First-principles data

* WMoCr (P4/nmm), (100) surface, 6.1 Å film: mBEEF (remark: doubtful: it includes the strain energy of another functional's geometry) γ_surf 3.41 J/m^2
* barium chromate (BaCrO4) (Cmcm), (001) face, t_film = 11.9 Å: DFT-HSE06 ⟨dNN⟩ 1.802 Å, film thickness (nucleus to nucleus) 10.53 Å, shortest nearest-neighbor distance 1.609 Å
* Mn4PdNi5 (Pmmm): SevenNet-l3i5 (machine-learned potential) (remark: doubtful: it relaxed to a cell whose proportions differ from the given one's by over 8%) average volume per atom 12.3 Å³ per atom
* Y3Ir (Pnma), (100) surface, 3.6 Å film: DFT-HSE06 (remark: doubtful: it includes the strain energy of another functional's geometry) γ_surf 1.24 J/m^2
* (100)-oriented TaRh2Zn surface (I4/mmm), t_film = 8.1 Å: DFT-PBEsol theoretical band gap Eg 0.00 eV
* NaAuPbTe2 (P-1), neutral native Pb interstitial, supercell size: 30 atoms, reference: pure elements: DFT-HSE06 (remark: doubtful: it includes the strain energy of another functional's geometry) E_form 1.69 eV
* Cd4SSe2Te (Amm2), neutral Te antisite on the S site, supercell size: 32 atoms, reference: pure elements: DFT-HSE06 E_form 0.28 eV
* RuIr2Co2, (0001)-oriented film, about 10 Å thick, orientation given in the ordered crystal's axes, with silver in place of the outermost iridium: BEEF-vdW work function Φ 4.81 eV